Computed values

Task: estimate the r²SCAN+U result for Li4Co3Ti3O7(TeO6)(TeO3) [Cm].
Answer: largest atomic moment 2.58 μB, magnetisation 0.00 T and lead of parallel spins over the best other order -9 meV per magnetic atom

Task: estimate the r²SCAN+rVV10 result for Sr<sub>2</sub>F<sub>5</sub> [No. 166].
Answer: net moment 0.0 μB per atom

Task: estimate the DFT (r2SCAN) result for an Al<sub>2</sub>CuMn(213) slab [No. 139].
Answer: surface energy 1.4 J/m²

Q: What does r²SCAN+U, scaled to measurement give for Mg<sub>2</sub>AgF<sub>5</sub> [No. 63]?
A: The energy of Mn²⁺'s emission from r2SCAN+U is 2.13 eV.

Task: estimate the the study of adsorption in HSE06+D4 (starting from r²SCAN's structures) result for a NaCl-type ZrB(110) slab.
Answer: adsorption energy of CO by HSE06+D4 -2.81 eV

Task: estimate the hybrid DFT (HSE06) result for alpha-V<sub>2</sub>Zn<sub>2</sub>O<sub>7</sub>.
Answer: calculated least direct gap 4.16 eV

Task: estimate the r²SCAN+rVV10, against HSE06's band edges result for a phosphorus substitutional on sulfur (PS) in Hg<sub>2</sub>SiS<sub>4</sub> [No. 82].
Answer: defect's donor level, below the conduction-band bottom 1.23 eV, defect's acceptor level, above the valence-band top 1.01 eV, defect's deepest level, from the nearer band edge 1.01 eV, peak energy of the acceptor's emission 0.77 eV and defect's classical barrier to capture 0.26 eV

Task: estimate the DFT (r2SCAN) result for the aluminum self-interstitial (Al<sub>i</sub>) in AlZr<sub>2</sub>C MAX phase.
Answer: binding energy of one added Al atom 1.11 eV, voltage for one added Al atom 0.37 V, volume that one added Al atom takes up 6.3 Å³ and change of the cell's net moment with one Al atom added 0.00 μB

Q: What does DFT (r2SCAN) give for Be<sub>4</sub>TaZr [No. 216] (remark: the magnetic order is undecided)?
A: The net moment is 0.0 μB per atom.

Q: What does HSEsol give for ReHf<sub>3</sub>Sr<sub>24</sub>O<sub>32</sub> [No. 221]?
A: The density is 5.52 g/cm³ and the energy above competing phases is 25 meV/atom.

Q: What does DFT (r2SCAN) give for Zr15TcO32 [P1] (remark: the magnetic order is undecided)?
A: The net moment is 0.1 μB per atom.

Q: What does hybrid DFT (HSE06) give for CuGd<sub>2</sub>NaS<sub>4</sub> [No. 63]?
A: The calculated least direct gap is 1.98 eV and the calculated band gap with spin-orbit coupling is 1.88 eV.

Q: What does r²SCAN+D4 give for Te<sub>2</sub>SO<sub>7</sub> [No. 31]?
A: The bulk modulus is 36 GPa.

Q: What does DFT (r2SCAN) give for the (10-10) surface of Zr3InC2 [P63/mmc]?
A: The surface energy is 1.9 J/m².

Task: estimate the a constant relaxation time in r²SCAN result for chalcopyrite CdSiAs<sub>2</sub> (temperature: 300, doping: 18).
Answer: Seebeck coefficient with 10¹⁸ electrons per cm³ at 300 K from the bands alone -182 μV/K and Seebeck coefficient with 10¹⁸ holes per cm³ at 300 K from the bands alone 365 μV/K

Task: estimate the r²SCAN+rVV10 result for FeKP [No. 129].
Answer: barrier to sliding 0.69 meV/Å² and barrier to sliding, at the harder gap if there are two 0.69 meV/Å²

Q: What does r²SCAN with independent particles and HSE06's gap give for MgCd2S3 [Cmc21] (gap: HSE06, wavelength: 450, thickness: 500)?
A: The spread of the onset of absorption between polarisations is 0.02 eV, the absorption coefficient at 450 nm is 0.00 per μm, the limiting solar efficiency of a film 500 nm thick is 5.0 %, the electronic permittivity by independent particles is 4.69 and the Abbe number is 13.8.

Q: What does the study of adsorption in HSE06 (starting from r²SCAN's structures) give for the (30-1) surface of Cd2Si2AsP3 [C2] (slab: large)?
A: The adsorption energy of CO by HSE06 is -0.32 eV.

Q: What does r²SCAN+rVV10 give for MnCo<sub>2</sub>Se<sub>4</sub> [No. 12]?
A: The largest atomic moment is 4.03 μB, the magnetisation is 0.47 T, the size of the spin polarisation at Fermi level is 100 % and the lead of parallel spins over the best other order is 9 meV per magnetic atom.

Q: What does DFT (r2SCAN) give for ZrMn6AlSn5 [P-6m2]?
A: The surface energy of the lowest termination of the easiest face is 0.61 J/m² and the work function of the lowest termination of the easiest face is 4.56 eV.

Q: What does r²SCAN+rVV10 give for Zn<sub>6</sub>V [No. 225]?
A: The bulk modulus is 95 GPa.

Task: estimate the DFT (r2SCAN) result for a Ca<sub>2</sub>Cs<sub>3</sub>Br<sub>7</sub>(001) slab [No. 139].
Answer: ionization potential 6.2 eV

Task: estimate the a hydrogen-like model (on r²SCAN+rVV10's band mass) result for a sulfur substitutional on chlorine (SCl) in Sn<sub>2</sub>Cs<sub>2</sub>ICl<sub>5</sub> [No. 38] (remark: a hydrogen-like estimate).
Answer: defect's deepest level, from the nearer band edge 0.00 eV and dopant acceptor level above the valence-band top 0.00 eV

Q: What does r²SCAN+rVV10 give for KSrNb2O6 [P4/mmm]?
A: The net moment is 0.0 μB per atom.

Q: What does DFT (r2SCAN) give for Nb<sub>2</sub>CeN<sub>4</sub> [No. 63]?
A: The volume is 12 Å³ per atom.

Q: What does RPBE give for an In<sub>3</sub>Ir(001) slab [No. 136]?
A: The surface energy is 0.5 J/m².

Task: estimate the DFT (r2SCAN) result for the (130) surface of Hf3AlC [Cmcm].
Answer: surface energy 2.1 J/m²

Task: estimate the the study of a defect (r²SCAN+rVV10, against HSE06's band edges) result for an interstitial zinc atom (Zn<sub>i</sub>) in CdI2-type SiS<sub>2</sub>.
Answer: defect's formation energy in mid-gap, under the growth that favours it 0.50 eV and interstitial's formation energy in mid-gap, from its element -0.61 eV

Task: estimate the DFT (r2SCAN) result for Hf5Sn2 [P-3m1].
Answer: shear modulus 50 GPa and Young's modulus 131 GPa

Task: estimate the DFT (r2SCAN) result for V<sub>15</sub>Zr<sub>8</sub>SbO<sub>56</sub> [No. 146].
Answer: volume 18 Å³ per atom

Q: What does r²SCAN+D4 give for Ho<sub>2</sub>Te<sub>5</sub> [No. 63]?
A: The volume is 29 Å³ per atom.

Task: estimate the RPBE result for an orthorhombic SnAg<sub>3</sub>(001) slab (slab: large).
Answer: adsorption energy of COOH by RPBE 0.15 eV, adsorption energy of HCOO by RPBE -0.66 eV and adsorption energy of COOH less that of HCOO by RPBE 0.81 eV